First-principles data

| Crystal | Space group | Functional | Heat of formation [eV per atom] |
|---|---|---|---|
| Na2CdGeS4 | I-42m | PBEsol | -0.79 |